compound, space group, method, longitudinal speed of sound in a polycrystal [km/s], transverse speed of sound in a polycrystal [km/s], elastic Debye temperature [K]
Cs2MgZnAg2Se4, C222, N12, 2.399, 1.284, 138.0
Cs3NaMoWO8, P3m1, DFT (PBEsol), 2.916, 1.560, 190.6
Cu2ZnSnS2TeSe, Cm, DFT (PBEsol), 4.347, 2.194, 260.7
Li4Ta3NbO12, Im-3m, SevenNet-0 (machine-learned potential), 7.439, 3.965, 567.9
PdAg7, Fm-3m, PET-OMAD-S (machine-learned potential), 4.059, 1.962, 258.9
Co2AgAl, P3m1, DFT (PBEsol), 5.349, 2.662, 377.5
BeZnGe2As4, I-4, HISS, 5.449, 3.283, 392.7
GaAlSb2, Pmm2, DFT (PBEsol), 4.367, 2.482, 267.5
Al3P2As, C2/m, DFT (PBEsol), 6.763, 3.778, 447.8
ZnIr2Se4, Fd-3m, PET-OMAD-S (machine-learned potential), 4.013, 2.045, 250.1
Rb2AgAlI6, Fm-3m, DFT (PBEsol), 2.780, 1.400, 140.2
AuNi7, Fm-3m, EAM (force field), 4.907, 2.531, 372.3
CoPt3, C2/m, HSE06 hybrid DFT, 4.359, 2.210, 301.0
LiGaSeS, I212121, DFT (PBEsol), 4.322, 2.308, 277.1
TiMo2Cu, F-43m, MACE-MPA-0 (machine-learned potential), 5.314, 2.205, 301.4
LiMoOsAl, F-43m, PET-OMat-S (machine-learned potential), 5.638, 3.084, 425.2
Fe4PtNi, Cmmm, DFT (PBEsol), 4.930, 2.315, 340.1
Sc2HfZrTi4Sb4, Amm2, DFT (PBEsol), 5.088, 2.742, 335.9
In3AlGa2Sb6, P31m, PET-MAD-S 1.6 (machine-learned potential), 3.787, 2.111, 220.4
Sc2AuAl3, Pmm2, DFT (PBEsol), 5.719, 3.396, 426.8
InGa3SbAs3, Pm, MACE-MPA-0+D3(BJ) (machine-learned potential), 4.263, 2.291, 257.8
BaSrW2O8, I-4, DFT (PBEsol), 4.018, 2.099, 280.7
InGa3Sb2As2, Pmm2, SevenNet-0 (machine-learned potential), 3.611, 1.843, 201.8
Ba2ZrPdO6, Fm-3m, LC-ωPBE, 6.903, 3.996, 556.1